Calculated properties

Formula & Space group & Method & Remark & Result \\
\hline
Cs2SnS3 & C2/m, monoclinic & DD-r2SCANH with spin-orbit coupling & - & DD-r2SCANH minimum direct gap minus fundamental gap 0.00 eV \\
LuHfTaO6 & C2/c, monoclinic & r2SCAN meta-GGA & - & V/N 11.6 Å^3/atom \\
BaCaZnP2 & Cmc21 & LAK & - & V/N 25.5 Å^3/atom \\
CsKSnI6 & R3, rhombohedral & r2SCAN+rVV10 & - & V/N 42.7 Å^3/atom \\
BaRu2O6 & Amm2 & r2SCAN meta-GGA & - & E_f -1.59 eV/atom \\
RbKAgF6 & Cm, monoclinic & constrained RPA (on PBEsol's bands without spin) & - & cRPA Hubbard U for the frontier d bands 4.3 eV; on-site exchange interaction J of the frontier d bands in the constrained random-phase approximation 0.40 eV; U_cRPA/W for the frontier d states 6.31; interionic electron-transfer cost normalised to the hopping-induced spread of the orbitals 8.74 \\
BiCuSeCl2 & Pnma, orthorhombic & r2SCAN+D4 & - & mass density 6.08 g/cm^3; ΔE vs. competing phases 26 meV atom⁻¹ \\
IrTe6Br3 & R-3c, rhombohedral & DFT (PBE) & - & V/N 35.2 Å^3/atom \\
ordered PtBr0.5Cl1.5 & P1, triclinic & r2SCAN+D4 & - & total magnetic moment per atom 0.00 μB per atom \\
LiAuI2 & P-42m, tetragonal & r2SCAN+rVV10 & - & E_f -0.67 eV/atom \\
Na2Ni3O6 & C2/m & r2SCAN meta-GGA & the magnetic order is undecided & total magnetic moment per atom 0.18 μB per atom \\
ordered Sr0.5Ca0.5MgSi & P4/nmm, tetragonal & r2SCAN meta-GGA & - & E_f -0.47 eV/atom \\